amorphous In-Ga oxide (In:Ga = 1:1), In atom (bonded to 5 O; 3.77 Å from the defect) at an O vacancy holding one H (charge +1; as H on metal; the missing O was bonded to 4 In; nearest metals In at 2.2 Å, In at 2.3 Å, In at 2.4 Å, In at 2.5 Å and In at 3.7 Å) / DFT (r2SCAN) (remark: such values missed their lab check, which had only other elements; a learned potential made the glass) / QCC C_Q for In-115: -162 MHz / EFG asymmetry parameter η: 0.81
amorphous In-Ga-Zn oxide (In:Ga:Zn = 2:1:1), In atom (bonded to 5 O; to 6 O without the defect; 2.47 Å from the defect) at an O vacancy (charge +2; the missing O was bonded to 2 In and 2 Zn; nearest metals Zn at 2.2 Å, Zn at 2.4 Å, In at 2.5 Å, In at 2.7 Å and Ga at 2.9 Å) / DFT (r2SCAN) (remark: such values missed their lab check, which had only other elements; a learned potential made the glass; includes a lasting rearrangement of the glass) / QCC C_Q for In-115: 325 MHz / EFG asymmetry parameter η: 0.39
amorphous indium gallium zinc oxide with an atomic ratio of In:Ga:Zn = 2:1:2, In atom (with a share of the trapped electrons; neighbours O at 2.18, 2.21, 2.21, 2.34 and 2.36 Å; nearest metal In at 2.90 Å; 2.64 Å from the defect) at interstitial H (charge -1; as a hydroxyl; nearest metals In at 2.6 Å, In at 2.6 Å, Zn at 2.7 Å, Zn at 2.8 Å and Zn at 3.0 Å) / DFT (r2SCAN) (remark: such values missed their lab check, which had only other elements; a learned potential made the glass; it may ionize in a larger cell; metals trap two of the electrons, and in HSE06 such forms are almost never as stable as charge +1; includes a lasting rearrangement of the glass; the sign means little, as η is near 1) / QCC C_Q for In-115: 143 MHz / EFG asymmetry parameter η: 0.95
amorphous In-Ga oxide (In:Ga = 3:1), In atom (bonded to 6 O; 2.89 Å from the defect) at interstitial H (charge -1; as a hydroxyl; nearest metals Ga at 2.5 Å, In at 2.6 Å, In at 2.9 Å, Ga at 3.0 Å and In at 3.1 Å) / DFT (r2SCAN) (remark: such values missed their lab check, which had only other elements; a learned potential made the glass; metals trap two of the electrons, and in HSE06 such forms are almost never as stable as charge +1; the sign means little, as η is near 1) / QCC C_Q for In-115: -152 MHz / EFG asymmetry parameter η: 0.92
a-InGaZnO$_4$ model prepared by cooling at 3 K/ps, In atom (bonded to 5 O and 1 H; to 6 O without the defect; 1.99 Å from the defect) at an O vacancy holding two H (charge +2; as one H on metal and a hydroxyl; the missing O was bonded to 3 In and 1 Zn; nearest metals In at 2.1 Å, In at 2.1 Å, In at 2.6 Å, Zn at 2.7 Å and Ga at 3.2 Å) / DFT (r2SCAN) (remark: such values missed their lab check, which had only other elements; a learned potential made the glass) / QCC C_Q for In-115: -136 MHz / EFG asymmetry parameter η: 0.53
amorphous indium gallium zinc oxide with an atomic ratio of In:Ga:Zn = 2:2:1, In atom (bonded to 6 O; 3.50 Å from the defect) at interstitial H (charge -1; as H on metal; nearest metals Ga at 1.8 Å, In at 1.9 Å, Ga at 2.8 Å, In at 3.1 Å and In at 3.3 Å) / DFT (r2SCAN) (remark: such values missed their lab check, which had only other elements; a learned potential made the glass; usually not the lowest form at this charge) / QCC C_Q for In-115: -185 MHz / EFG asymmetry parameter η: 0.35
amorphous indium gallium zinc oxide with an atomic ratio of In:Ga:Zn = 5:1:6, In atom (bonded to 4 O; 1.78 Å from the defect) at an O vacancy (charge +2; the missing O was bonded to 4 In; nearest metals In at 1.8 Å, In at 2.2 Å, In at 2.2 Å, In at 2.8 Å and In at 3.6 Å) / HSE06 on r2SCAN geometries (remark: such values missed their lab check, which had only other elements; a learned potential made the glass; includes a lasting rearrangement of the glass) / QCC C_Q for In-115: -303 MHz
amorphous In-Ga-Zn oxide (In:Ga:Zn = 1:1:4), In atom (bonded to 6 O; 3.47 Å from the defect) at an O vacancy (charge 0; the missing O was bonded to 1 In, 1 Ga and 1 Zn; nearest metals Ga at 1.4 Å, In at 1.8 Å, Zn at 2.5 Å, In at 3.5 Å and In at 3.5 Å) / HSE06 on r2SCAN geometries (remark: such values missed their lab check, which had only other elements; a learned potential made the glass) / QCC C_Q for In-115: 116 MHz
amorphous indium gallium zinc oxide with an atomic ratio of In:Ga:Zn = 3:1:2, In atom (bonded to 5 O at 2.04 to 2.17 Å), melt-quench model no. 2, without defects / DFT (r2SCAN) (remark: such values missed their lab check, which had only other elements; a learned potential made the glass) / QCC C_Q for In-115: -183 MHz / EFG asymmetry parameter η: 0.43
amorphous In-Ga-Zn oxide (In:Ga:Zn = 3:1:1), In atom (bonded to 4 O; to 5 O without the defect; 2.70 Å from the defect) at an O vacancy (charge +2; the missing O was bonded to 3 In and 1 Ga; nearest metals Ga at 2.1 Å, In at 2.5 Å, In at 2.5 Å, In at 2.7 Å and In at 3.3 Å) / LAK on r2SCAN geometries (remark: such values missed their lab check, which had only other elements; a learned potential made the glass) / QCC C_Q for In-115: 260 MHz
indium gallium oxide (amorphous, 2 In per 1 Ga), In atom (bonded to 6 O; to 5 O without the defect; 2.73 Å from the defect) at interstitial H (charge +1; as a hydroxyl; nearest metals Ga at 2.4 Å, In at 2.7 Å, Ga at 2.8 Å, Ga at 3.0 Å and In at 3.2 Å) / LAK on r2SCAN geometries (remark: such values missed their lab check, which had only other elements; a learned potential made the glass; the sign means little, as η is near 1) / QCC C_Q for In-115: -257 MHz
amorphous indium gallium zinc oxide with an atomic ratio of In:Ga:Zn = 1:3:2, In atom (bonded to 6 O; to 5 O without the defect; 3.81 Å from the defect) at an O vacancy holding one H (charge +1; as H on metal; the missing O was bonded to 2 Ga and 1 Zn; nearest metals Ga at 1.7 Å, Zn at 1.9 Å, Ga at 2.1 Å, Ga at 2.9 Å and In at 3.5 Å) / HSE06 on r2SCAN geometries (remark: such values missed their lab check, which had only other elements; a learned potential made the glass) / QCC C_Q for In-115: 181 MHz
amorphous In-Ga-Zn oxide (In:Ga:Zn = 4:2:3), In atom (bonded to 6 O; 3.72 Å from the defect) at interstitial H (charge -1; as a hydroxyl; nearest metals Ga at 2.4 Å, Zn at 2.5 Å, Ga at 2.8 Å, Ga at 2.9 Å and In at 3.0 Å) / HSE06 on r2SCAN geometries (remark: such values missed their lab check, which had only other elements; a learned potential made the glass; it may ionize in a larger cell; metals trap two of the electrons, and in HSE06 such forms are almost never as stable as charge +1; includes a lasting rearrangement of the glass) / QCC C_Q for In-115: 164 MHz
amorphous indium gallium zinc oxide with an atomic ratio of In:Ga:Zn = 4:1:1, In atom (bonded to 5 O at 2.06 to 2.29 Å), melt-quench model no. 2, without defects / r2SCAN with semicore states (remark: such values missed their lab check, which had only other elements; a learned potential made the glass; the sign means little, as η is near 1) / QCC C_Q for In-115: -137 MHz
amorphous indium gallium zinc oxide with an atomic ratio of In:Ga:Zn = 3:2:1, In atom (bonded to 5 O; 2.34 Å from the defect) at an O vacancy (charge +2; the missing O was bonded to 2 In and 1 Zn; nearest metals In at 2.3 Å, In at 2.6 Å, Zn at 2.8 Å, Ga at 2.9 Å and Ga at 3.4 Å) / LAK on r2SCAN geometries (remark: such values missed their lab check, which had only other elements; a learned potential made the glass) / QCC C_Q for In-115: 210 MHz
amorphous indium gallium zinc oxide with an atomic ratio of In:Ga:Zn = 5:1:3, In atom (bonded to 5 O; 3.39 Å from the defect) at interstitial H (charge +1; as a hydroxyl; nearest metals Zn at 2.4 Å, In at 2.6 Å, Ga at 2.6 Å, In at 2.8 Å and In at 3.1 Å) / DFT (r2SCAN) (remark: such values missed their lab check, which had only other elements; a learned potential made the glass; the sign means little, as η is near 1) / QCC C_Q for In-115: -165 MHz / EFG asymmetry parameter η: 0.91
indium zinc oxide (amorphous, 5 In per 1 Zn), In atom (neighbours O at 2.12, 2.15, 2.20, 2.21 and 2.30 Å; nearest metal In at 3.16 Å; 3.34 Å from the defect) at an O vacancy (charge +2; the missing O was bonded to 3 In; nearest metals In at 2.0 Å, In at 2.3 Å, In at 2.7 Å, In at 3.2 Å and In at 3.3 Å) / LAK on r2SCAN geometries (remark: such values missed their lab check, which had only other elements; a learned potential made the glass) / QCC C_Q for In-115: -225 MHz / EFG asymmetry parameter η: 0.63
amorphous In-Zn oxide (In:Zn = 1:1), In atom (bonded to 6 O; 2.66 Å from the defect) at interstitial H (charge -1; as a hydroxyl; nearest metals Zn at 2.0 Å, In at 2.4 Å, In at 2.7 Å, In at 2.7 Å and In at 3.0 Å) / HSE06 on r2SCAN geometries (remark: such values missed their lab check, which had only other elements; a learned potential made the glass; metals trap two of the electrons, and in HSE06 such forms are almost never as stable as charge +1) / QCC C_Q for In-115: -197 MHz
amorphous In-Ga-Zn oxide (In:Ga:Zn = 1:2:1), In atom (bonded to 6 O at 2.10 to 2.29 Å), defect-free, quenched sample 3 / DFT (r2SCAN) (remark: such values missed their lab check, which had only other elements; a learned potential made the glass) / QCC C_Q for In-115: 95 MHz / EFG asymmetry parameter η: 0.89
indium zinc oxide (amorphous, 1 In per 3 Zn), In atom (bonded to 6 O; 2.56 Å from the defect) at an O vacancy holding two H (charge +2; as one H on metal and a hydroxyl; the missing O was bonded to 1 In and 3 Zn; nearest metals Zn at 2.0 Å, Zn at 2.3 Å, Zn at 2.4 Å, In at 2.4 Å and Zn at 3.2 Å) / DFT (r2SCAN) (remark: such values missed their lab check, which had only other elements; a learned potential made the glass) / QCC C_Q for In-115: -231 MHz / EFG asymmetry parameter η: 0.78
indium zinc oxide (amorphous, 2 In per 1 Zn), In atom (bonded to 6 O at 2.07 to 2.52 Å), melt-quench model no. 2, without defects / r2SCAN with semicore states (remark: such values missed their lab check, which had only other elements; a learned potential made the glass) / QCC C_Q for In-115: -301 MHz
amorphous In-Ga-Zn oxide (In:Ga:Zn = 2:1:3), In atom (bonded to 5 O; 3.13 Å from the defect) at an O vacancy holding one H (charge +1; as H on metal; the missing O was bonded to 1 In and 2 Zn; nearest metals Zn at 2.0 Å, Zn at 2.2 Å, In at 2.5 Å, Zn at 3.0 Å and In at 3.1 Å) / DFT (r2SCAN) (remark: such values missed their lab check, which had only other elements; a learned potential made the glass) / QCC C_Q for In-115: -281 MHz / EFG asymmetry parameter η: 0.75
amorphous indium gallium zinc oxide with an atomic ratio of In:Ga:Zn = 10:1:1, In atom (bonded to 5 O; to 6 O without the defect; 2.37 Å from the defect) at an O vacancy holding one H (charge -1; as H on metal; the missing O was bonded to 3 In; nearest metals In at 2.1 Å, In at 2.2 Å, In at 2.4 Å, Ga at 2.9 Å and In at 3.5 Å) / LAK on r2SCAN geometries (remark: such values missed their lab check, which had only other elements; a learned potential made the glass; it may ionize in a larger cell; metals trap two of the electrons, and in HSE06 such forms are almost never as stable as charge +1; includes a lasting rearrangement of the glass; the sign means little, as η is near 1) / QCC C_Q for In-115: 178 MHz